r²SCAN predicts that crystalline W3Os on amorphous ZrO2 (remark: a learned potential made the glass) has a vacuum work function of the electrode cleaved from the insulator of 4.881 eV and an ideal work of separation with unrelaxed surfaces of 3.084 J/m². r2SCAN with HSE06 band edges predicts that a Zr2Pd/O-terminated diamond(001) Schottky junction (remark: this method failed its lab check) has an Ec − EF at the interface of 3.08 eV and an EF − Ev at the interface of 2.22 eV. r2SCAN+rVV10 predicts that a tetragonal Hf2Ge(112)/tetragonal Mo5Si3(101) stack has a work of separation of 4.25 J/m², a shortest interatomic distance across the interface of 2.51 Å and a contact potential of -1.24 eV. r2SCAN+rVV10 with HSE06 band edges gives a Ru(0001) coating on MgWO4(010) an Ec − EF at the interface of 0.66 eV.